trigonal N3TiVZr (P3m1), -3% (11-20) biaxial strain; WC; density of states within about 0.2 eV of the Fermi level 0.494 states/eV per atom
monoclinic ordered Ge0.4Si0.6 (Cm), -2% (010) biaxial strain; DFT (PBEsol); mean in-plane stress, positive in tension -3.911 GPa
TiIr4Al (F-43m); DFT (LDA); density of states within about 0.2 eV of the Fermi level 0.816 states/eV per atom
SmPd2Zn2 (I4/mmm); DFT (PBEsol); net magnetic moment 1.2 μB/atom